Simulation summary

gas-phase dissociation TaF5(NHMe2)⁺ (in loosely held pieces) → TaF4(NHMe2) + F⁺ | ωB97M-V//ωB97X-D3(BJ) (remark: not checked against measurements) | D(0 K) 14.44 eV
clean NiSi(010) (Pnma setting, b the shortest axis), C atom (bonded to H, C and S, and to Ni of the surface) of intact adsorbed thiophene, adsorption density 0.89 nm⁻² | RPBE ΔSCF on r2SCAN+rVV10 geometries (remark: not checked against measurements; the thin slab distorts; the surface is metastable, as it has a lower form) | core-level C 1s binding-energy shift (relative to C bonded to H, C and S in gaseous thiophene, after adding the adsorbate-free surface's work function) -1.22 eV
bare Ru(0001) surface, reaction [C4H7O]* + Hf(MeCp)2Me(OMe) → Me* + [C4H7O]Hf(MeCp)2(OMe)* (Hf(MeCp)2Me(OMe) = methoxo(methyl)bis(methylcyclopentadienyl)hafnium) at a full inhibitor layer of butanal (bound by butanal → C4H7O* + ½ H2; 3.8 per nm²), less one molecule per cell,, 1.57 nm² of surface per supercell | r2SCAN+rVV10 (remark: an unconfirmed saddle) | Hf–O distance between the reacting atoms in the transition state 3.06 Å | Hf–C distance between the reacting atoms in the transition state 2.57 Å | C–Ru distance between the reacting atoms in the transition state 3.24 Å | O–Ru distance between the reacting atoms in the transition state 2.10 Å
Al(CH3)I2(ads) → Al(CH3)I(ads) + I(ads) on Al-terminated Al3Ta(110) | rev-vdW-DF2 (remark: this method puts whole depositions too far uphill) | ΔE of reaction with adsorbates at infinite separation 0.26 eV
diamond cubic silicon, Al–B complex (AlSi–BSi), charge -1, spin 1/2, about C3v symmetry, nucleus: Si with 4 Si at 2.36 to 2.40 Å, 3.61 Å from the atom with the most spin, mean of 3 alike | DFT-HSE06 (remark: probably depends on the cell's size) | net spin within the atom's Voronoi cell 0.046 electrons | N_s↑ − N_s↓ in the atom's PAW sphere 0.003 electrons | net p-electron spin within the atom's projector augmented-wave sphere 0.020 electrons | integrated d spin density inside the atomic PAW sphere 0.001 electrons
aqueous conversion of [Mg(NO3)(H2O)5]⁺ (octahedral, singlet, ligand bound by 1 O) to [Mg(NO3)(H2O)4]⁺ (octahedral, singlet, ligand bound by 2 O), balanced by liquid water; ligand, in any protonation state: nitrate | LC-ωPBE-D3(BJ)/SMD//B3LYP-D4 with no outer waters (remark: not checked against measurements) | standard-state Gibbs free energy change (25 °C) 0.2 kJ mol⁻¹
a free-standing (001) film of 6 cation layers cut from polar orthorhombic (Pca21) ZrO2, polar axis c, with 4 H2O taken up on each face per 27 Å² cell, faces named by its polarization as cut | PBEsol on r2SCAN+rVV10 geometries (remark: not checked against measurements; the film left that phase as it relaxed, and what it became depends on the search; some molecules are loosely bound and turn easily; sensitive to the arrangement of H) | vacuum level (VL) offset of the +P face with respect to the −P face -1.52 eV
the gas-phase reaction Si(NHMe)4 → SiH(NHMe)3 + HN=CH2 | CCSD(T)//PBE0-D3(BJ) (remark: not checked against measurements) | ΔH_rxn at 298 K 174.7 kJ mol⁻¹